Calculated properties

r2SCAN meta-GGA run on amorphous InGaZnO4, Ga atom (with a share of the trapped electrons; neighbours O at 1.81, 1.83 and 1.96 Å; nearest metal Ga at 2.60 Å; 1.56 Å from the defect) at an O vacancy (charge 0; the missing O was bonded to 2 Ga and 1 Zn; nearest metals Ga at 1.6 Å, Ga at 1.6 Å, Zn at 2.0 Å, Zn at 3.8 Å and In at 3.8 Å) (remark: not checked against measurements; a learned potential made the glass; with the core hole its sign may differ) finished: Ga 1s BE shift (initial state only) vs. mean Ga BE of the defect-free film = 0.38 eV, defect-induced initial-state shift in the Ga 1s binding energy of the same atom = 0.46 eV
r2SCAN meta-GGA run on amorphous In-Ga-Zn oxide (In:Ga:Zn = 1:2:1), Ga atom (bonded to 5 O; 2.43 Å from the defect) at interstitial H (charge +1; as a hydroxyl; nearest metals Ga at 2.4 Å, Ga at 2.4 Å, Zn at 2.4 Å, Ga at 2.7 Å and Zn at 2.8 Å) (remark: not checked against measurements; a learned potential made the glass; without the cell's charged background, about 0.2 eV higher per unit of positive charge; with the core hole its sign may differ) finished: Ga 1s BE shift (initial state only) vs. mean Ga BE of the defect-free film = 0.10 eV, defect-induced initial-state shift in the Ga 1s binding energy of the same atom = 0.29 eV
r2SCAN meta-GGA run on amorphous mixed oxide of indium, gallium and zinc in the atomic proportions 1:3:2, Ga atom (with a share of the trapped electrons; neighbours O at 1.88, 1.90 and 2.03 Å; nearest metal Zn at 2.47 Å; 1.57 Å from the defect) at an O vacancy holding one H (charge -1; as H on metal; the missing O was bonded to 1 Ga and 3 Zn; nearest metals Ga at 1.6 Å, Zn at 1.6 Å, Ga at 2.0 Å, Ga at 3.2 Å and Ga at 3.3 Å) (remark: not checked against measurements; a learned potential made the glass; it may ionize in a larger cell; metals trap two of the electrons, and in HSE06 such forms are almost never as stable as charge +1; without the cell's charged background, about 0.2 eV higher per unit of positive charge; with the core hole its sign may differ) finished: Ga 1s BE shift (initial state only) vs. mean Ga BE of the defect-free film = -0.34 eV, defect-induced initial-state shift in the Ga 1s binding energy of the same atom = -0.22 eV
r2SCAN meta-GGA run on amorphous Ga2O3, Ga atom (neighbours O at 1.87, 1.87 and 1.92 Å; H at 1.56 Å; nearest metal Ga at 2.85 Å; 1.56 Å from the defect) at an O vacancy holding one H (charge -1; as H on metal; the missing O was bonded to 3 Ga; nearest metals Ga at 1.5 Å, Ga at 1.7 Å, Ga at 2.2 Å, Ga at 2.9 Å and Ga at 3.4 Å) (remark: not checked against measurements; a learned potential made the glass; metals trap two of the electrons, and in HSE06 such forms are almost never as stable as charge +1; includes a lasting rearrangement of the glass; without the cell's charged background, about 0.2 eV higher per unit of positive charge; with the core hole its sign may differ) finished: Ga 1s BE shift (initial state only) vs. mean Ga BE of the defect-free film = -0.19 eV, defect-induced initial-state shift in the Ga 1s binding energy of the same atom = -0.08 eV
r2SCAN meta-GGA run on amorphous ternary oxide containing gallium and zinc in a mole ratio of 5 to 1, Ga atom (bonded to 4 O; 3.56 Å from the defect) at interstitial H (charge -1; as H on metal; nearest metals Zn at 1.7 Å, Ga at 1.7 Å, Zn at 3.1 Å, Ga at 3.2 Å and Zn at 3.2 Å) (remark: not checked against measurements; a learned potential made the glass; usually not the lowest form at this charge; includes a lasting rearrangement of the glass; without the cell's charged background, about 0.2 eV higher per unit of positive charge; with the core hole its sign may differ) finished: Ga 1s BE shift (initial state only) vs. mean Ga BE of the defect-free film = -0.10 eV, defect-induced initial-state shift in the Ga 1s binding energy of the same atom = -0.07 eV
r2SCAN meta-GGA run on amorphous In-Ga oxide (In:Ga = 3:1), Ga atom (bonded to 4 O; 3.79 Å from the defect) at an O vacancy holding one H (charge -1; as H on metal; the missing O was bonded to 3 In and 1 Ga; nearest metals Ga at 1.6 Å, In at 2.3 Å, In at 2.6 Å, In at 3.0 Å and In at 3.6 Å) (remark: not checked against measurements; a learned potential made the glass; it may ionize in a larger cell; metals trap two of the electrons, and in HSE06 such forms are almost never as stable as charge +1; without the cell's charged background, about 0.2 eV higher per unit of positive charge; with the core hole its sign may differ) finished: Ga 1s BE shift (initial state only) vs. mean Ga BE of the defect-free film = -0.33 eV, defect-induced initial-state shift in the Ga 1s binding energy of the same atom = -0.12 eV
r2SCAN meta-GGA run on amorphous mixed oxide of indium, gallium and zinc in the atomic proportions 2:1:1, Ga atom (bonded to 4 O; 3.88 Å from the defect) at interstitial H (charge +1; as a hydroxyl; nearest metals Zn at 2.3 Å, Zn at 2.3 Å, In at 2.6 Å, Ga at 2.8 Å and In at 3.0 Å) (remark: not checked against measurements; a learned potential made the glass; without the cell's charged background, about 0.2 eV higher per unit of positive charge; with the core hole its sign may differ) finished: Ga 1s BE shift (initial state only) vs. mean Ga BE of the defect-free film = 0.05 eV, defect-induced initial-state shift in the Ga 1s binding energy of the same atom = 0.07 eV
r2SCAN meta-GGA run on amorphous mixed oxide of indium, gallium and zinc in the atomic proportions 4:1:1, Ga atom (bonded to 4 O; 3.19 Å from the defect) at interstitial H (charge -1; as H on metal; nearest metals In at 1.9 Å, Zn at 2.0 Å, In at 2.0 Å, Ga at 3.2 Å and In at 3.5 Å) (remark: not checked against measurements; a learned potential made the glass; usually not the lowest form at this charge; without the cell's charged background, about 0.2 eV higher per unit of positive charge; with the core hole its sign may differ) finished: Ga 1s BE shift (initial state only) vs. mean Ga BE of the defect-free film = -0.11 eV, defect-induced initial-state shift in the Ga 1s binding energy of the same atom = 0.00 eV
r2SCAN meta-GGA run on amorphous ternary oxide containing indium and gallium in a mole ratio of 1 to 2, Ga atom (bonded to 5 O; to 6 O without the defect; 3.71 Å from the defect) at an O vacancy (charge 0; the missing O was bonded to 1 In and 2 Ga; nearest metals Ga at 1.4 Å, Ga at 2.0 Å, In at 2.1 Å, Ga at 3.4 Å and Ga at 3.4 Å) (remark: not checked against measurements; a learned potential made the glass; with the core hole its sign may differ) finished: Ga 1s BE shift (initial state only) vs. mean Ga BE of the defect-free film = 0.43 eV, defect-induced initial-state shift in the Ga 1s binding energy of the same atom = 0.32 eV
r2SCAN meta-GGA run on amorphous mixed oxide of indium, gallium and zinc in the atomic proportions 3:1:1, Ga atom (with a share of the trapped electrons; neighbours O at 1.85, 1.86 and 1.90 Å; nearest metal Ga at 2.34 Å; 5.69 Å from the defect) at interstitial H (charge -1; as a hydroxyl; nearest metals Ga at 2.5 Å, In at 2.7 Å, In at 3.0 Å, In at 3.0 Å and In at 3.3 Å) (remark: not checked against measurements; a learned potential made the glass; it may ionize in a larger cell; metals trap two of the electrons, and in HSE06 such forms are almost never as stable as charge +1; includes a lasting rearrangement of the glass; without the cell's charged background, about 0.2 eV higher per unit of positive charge; with the core hole its sign may differ) finished: Ga 1s BE shift (initial state only) vs. mean Ga BE of the defect-free film = -0.16 eV, defect-induced initial-state shift in the Ga 1s binding energy of the same atom = -0.41 eV
r2SCAN meta-GGA run on amorphous ternary oxide containing gallium and zinc in a mole ratio of 1 to 1, Ga atom (with a share of the trapped electrons; neighbours O at 1.88, 1.90 and 1.94 Å; nearest metal Ga at 2.41 Å; 4.46 Å from the defect) at interstitial H (charge -1; as a hydroxyl; nearest metals Ga at 2.4 Å, Ga at 2.5 Å, Zn at 2.5 Å, Ga at 2.7 Å and Ga at 2.9 Å) (remark: not checked against measurements; a learned potential made the glass; metals trap two of the electrons, and in HSE06 such forms are almost never as stable as charge +1; includes a lasting rearrangement of the glass; without the cell's charged background, about 0.2 eV higher per unit of positive charge; with the core hole its sign may differ) finished: Ga 1s BE shift (initial state only) vs. mean Ga BE of the defect-free film = 0.25 eV, defect-induced initial-state shift in the Ga 1s binding energy of the same atom = -0.06 eV
r2SCAN meta-GGA run on amorphous ternary oxide containing gallium and zinc in a mole ratio of 1 to 2, Ga atom (bonded to 4 O; 3.08 Å from the defect) at an O vacancy (charge 0; the missing O was bonded to 1 Ga and 2 Zn; nearest metals Ga at 1.5 Å, Zn at 1.6 Å, Zn at 2.0 Å, Ga at 3.1 Å and Zn at 3.6 Å) (remark: not checked against measurements; a learned potential made the glass; with the core hole its sign may differ) finished: Ga 1s BE shift (initial state only) vs. mean Ga BE of the defect-free film = 0.03 eV, defect-induced initial-state shift in the Ga 1s binding energy of the same atom = -0.14 eV
r2SCAN meta-GGA run on amorphous ternary oxide containing indium and gallium in a mole ratio of 1 to 5, Ga atom (bonded to 4 O and 1 H; to 4 O without the defect; 1.99 Å from the defect) at an O vacancy holding two H (charge 0; as two H on metals; the missing O was bonded to 3 Ga; nearest metals Ga at 2.0 Å, Ga at 2.0 Å, Ga at 2.5 Å, Ga at 3.2 Å and Ga at 3.6 Å) (remark: not checked against measurements; a learned potential made the glass; with the core hole its sign may differ) finished: Ga 1s BE shift (initial state only) vs. mean Ga BE of the defect-free film = 0.29 eV, defect-induced initial-state shift in the Ga 1s binding energy of the same atom = 0.04 eV
r2SCAN meta-GGA run on amorphous mixed oxide of indium, gallium and zinc in the atomic proportions 3:1:2, Ga atom (bonded to 4 O; 3.88 Å from the defect) at an O vacancy (charge +2; the missing O was bonded to 3 In and 1 Ga; nearest metals Ga at 2.2 Å, In at 2.3 Å, In at 2.4 Å, In at 2.5 Å and Zn at 3.2 Å) (remark: not checked against measurements; a learned potential made the glass; without the cell's charged background, about 0.2 eV higher per unit of positive charge; with the core hole its sign may differ) finished: Ga 1s BE shift (initial state only) vs. mean Ga BE of the defect-free film = 0.41 eV, defect-induced initial-state shift in the Ga 1s binding energy of the same atom = 0.12 eV
r2SCAN meta-GGA run on amorphous In-Ga oxide (In:Ga = 1:1), Ga atom (bonded to 5 O; 3.71 Å from the defect) at an O vacancy holding two H (charge 0; as two H on metals; the missing O was bonded to 1 In and 2 Ga; nearest metals Ga at 1.9 Å, Ga at 2.0 Å, In at 2.2 Å, In at 3.2 Å and Ga at 3.2 Å) (remark: not checked against measurements; a learned potential made the glass; with the core hole its sign may differ) finished: Ga 1s BE shift (initial state only) vs. mean Ga BE of the defect-free film = -0.13 eV, defect-induced initial-state shift in the Ga 1s binding energy of the same atom = -0.03 eV
r2SCAN meta-GGA run on amorphous In-Ga-Zn oxide (In:Ga:Zn = 2:1:2), Ga atom (bonded to 4 O and 1 H; to 4 O without the defect; 1.76 Å from the defect) at interstitial H (charge -1; as H on metal; nearest metals Ga at 1.7 Å, Ga at 1.8 Å, In at 2.7 Å, Zn at 3.0 Å and Ga at 3.3 Å) (remark: not checked against measurements; a learned potential made the glass; usually not the lowest form at this charge; without the cell's charged background, about 0.2 eV higher per unit of positive charge; with the core hole its sign may differ) finished: Ga 1s BE shift (initial state only) vs. mean Ga BE of the defect-free film = -0.31 eV, defect-induced initial-state shift in the Ga 1s binding energy of the same atom = -0.05 eV